Calculated properties

Crystal, Symmetry, System, Theory, "Log10 of O's tracer diffusion coefficient (or its upper limit) at 1200 K with 2% of its sites empty, in dynamics under a universal potential [cm²/s]", "Log10 of O's ionic conductivity (or its upper limit) at 1200 K with 2% of its sites empty, in dynamics under a universal potential [S/cm]", "Activation energy of O's diffusion with 2% of its sites empty, in dynamics under a universal potential [eV]"
CaGeO3 perovskite, Pnma, "element: O, temperature: 1200, vacancies: 2", "PET-MAD, by classical dynamics", -6.33, -0.76, 0.49